At the r2SCAN+rVV10 level, the etch step (*Ge)2(*GeF)GeF + H2O(g) + H2O(g) → (*Ge)2(*GeF)Ge(OH) + HF(g) + H2O(g) (H2O replacing F, with a second H2O as the proton's relay) on Ge(100)-(2×1):F with one F per dimer atom (in-plane cell area of 1.28 nm²) (remark: its k-points omit Γ, so the gap may be too wide) shows a vacuum-referenced highest occupied eigenvalue of the slab prior to the step of -7.30 eV, a slab LUMO energy vs. vacuum before the reaction step of -5.94 eV, a highest occupied orbital energy ε$_{HOMO}$ of the slab relative to E$_{vac}$ (post-step, any volatile product removed) of -6.91 eV and a bottom of the slab's unoccupied states relative to vacuum at the end of the step, with any evolved gas removed of -5.56 eV.
According to r2SCAN+rVV10, the etch step (*O)3Si(OSi(CH3)3) + HF(g) + H2O(g) → (*O)3SiF + H2O(g) + Si(CH3)3(OH)(g) (HF replacing OSi(CH3)3, with H2O as the proton's relay) on a-SiO$_{2}$ slab with a trimethylsilyloxy surface density of 2.1/nm² and a surface OH density of 2.1/nm² (Si site with initial Si-O bond lengths of 1.59, 1.61, 1.65 and 1.65 Å, cleavage of the 1.59 Å bond, 1.45 nm² surface cell) (remark: one patch of a glass that a learned potential made; one site of one small amorphous model) has a vacuum-referenced highest occupied eigenvalue of the slab prior to the step of -7.00 eV and a slab LUMO energy vs. vacuum before the reaction step of -1.40 eV.
According to r2SCAN+rVV10, the etch step (*N)2SiF2 + HCl(g) → (*N)SiClF2 + *NH (HCl breaking the Si-N back bond; once the site has reacted with 1 HF; the site also has a dative bond to *NH2) on β-Si$_{3}$N$_{4}$(0001) with a mixed termination of 6.0 NH and 6.0 F per nm² (in-plane cell area of 1.50 nm²) (remark: one edge is a state of the slab's back) has a vacuum-referenced highest occupied eigenvalue of the slab prior to the step of -6.47 eV and a slab LUMO energy vs. vacuum before the reaction step of -1.86 eV.
According to r2SCAN+rVV10, the etch step (*GeH)(*Si)2SiH + H(g) → (*Si)2SiH2 + *GeH• (H• breaking the Si-Ge dimer bond, from the Si side) on (2×1)-reconstructed Si$_{0.5}$Ge$_{0.5}$(100) surface with each dimer atom terminated by one hydrogen atom (at a site with one Si that starts bonded to H at 1.49, Si at 2.35, Si at 2.36 and Ge at 2.46 Å, whose 2.46 Å bond breaks, 1.22 nm² cell) (remark: its k-points omit Γ, so the gap may be too wide; one random arrangement of the alloy) has a vacuum-referenced highest occupied eigenvalue of the slab prior to the step of -5.06 eV and a slab LUMO energy vs. vacuum before the reaction step of -3.38 eV.
According to r2SCAN+rVV10, the reaction SnCl4(g) → SnCl3* + Cl* (dissociative adsorption; SnCl3 goes to the Si rest atom and Cl to the Si adatom) at an adatom and the nearest rest atom (bare Si and bare Si) on clean Si(111) 2×2 adatom structure (simulation cell of area 1.54 nm²) (remark: its k-points omit Γ, so the gap may be too wide) has a position of the slab's highest filled level on the vacuum scale prior to the reaction step of -5.13 eV and an energy of the slab's lowest unoccupied state relative to the vacuum level before reaction of -4.34 eV.
According to r2SCAN+rVV10, the reaction O-H* + Sn(OMe)4 → O-Sn(OMe)3* + MeOH (first ligand exchange) on InGaZnO$_{4}$ (amorphous, OH coverage 6.9 nm⁻²) (simulation cell of area 1.16 nm²) (remark: one patch of a glass that a learned potential made) has a highest occupied orbital energy E$_{HOMO}$ of the reacted slab (vacuum level at zero, any gaseous product desorbed) of -5.66 eV, a position of the reacted slab's lowest empty electronic state relative to E$_{vac}$ after release of any product gas of -3.83 eV and an outward dipole of the supercell after the reaction and removal of any gaseous by-product, minus that of the pre-reaction surface of 0.11 e Å.
At the r2SCAN+rVV10 level, the etch step (*C)SiF3 + HF(g) + H2O(g) → *CH + H2O(g) + SiF4(g) (HF breaking the last Si-C back bond, with H2O as the proton's relay; once the site has reacted with 2 HF) on 4H-SiC(0001) slab whose top-layer Si atoms are each capped with a single H (in-plane cell area of 0.98 nm²) (remark: may include the relief of strain in an etched pit; on the hexagonally stacked one of this polytype's two terraces) shows a highest occupied orbital energy ε$_{HOMO}$ of the slab relative to E$_{vac}$ (post-step, any volatile product removed) of -6.03 eV, a bottom of the slab's unoccupied states relative to vacuum at the end of the step, with any evolved gas removed of -3.24 eV and a Δμ$_{⊥}$ per cell (outward positive, post-step minus pre-step surface, any gas product gone) of 0.24 e Å.
According to r2SCAN+rVV10, the etch step COF2(g) → COF (on 1 Al and 1 O) + F (on 1 Al) (COF2 breaking its C-F bond) on clean α-Al$_{2}$O$_{3}$(1-102) surface (in-plane cell area of 1.22 nm²) has a vacuum-referenced highest occupied eigenvalue of the slab prior to the step of -6.57 eV, a slab LUMO energy vs. vacuum before the reaction step of -1.81 eV and a change in the slab's outward dipole per simulation cell from the unreacted surface to the products before desorption of -0.32 e Å.
At the r2SCAN+rVV10 level, the reaction OH* + H* → O* + H2(g) (elimination from an adsorbed fragment; the group's H leaves with the other site's H, and its O atom bonds to that site) at two bonded surface atoms (Al-OH and N-H) on otherwise clean AlN(10-10) (1.23 nm² cell) (remark: its k-points omit Γ, so the gap may be too wide) shows a position of the slab's highest filled level on the vacuum scale prior to the reaction step of -6.06 eV, an energy of the slab's lowest unoccupied state relative to the vacuum level before reaction of -2.61 eV, a highest occupied orbital energy E$_{HOMO}$ of the reacted slab (vacuum level at zero, any gaseous product desorbed) of -5.90 eV and a position of the reacted slab's lowest empty electronic state relative to E$_{vac}$ after release of any product gas of -2.66 eV.
At the r2SCAN+rVV10 level, the reaction O-H* + AlEt3 → O-AlEt2* + C2H6 (first ligand exchange) on hydroxylated m-ZrO$_{2}$(-111) surface with 4.5 nm⁻² of bridging OH (simulation cell of area 1.33 nm²) shows a highest occupied orbital energy E$_{HOMO}$ of the reacted slab (vacuum level at zero, any gaseous product desorbed) of -6.05 eV, a position of the reacted slab's lowest empty electronic state relative to E$_{vac}$ after release of any product gas of -2.36 eV and an outward dipole of the supercell after the reaction and removal of any gaseous by-product, minus that of the pre-reaction surface of -0.16 e Å.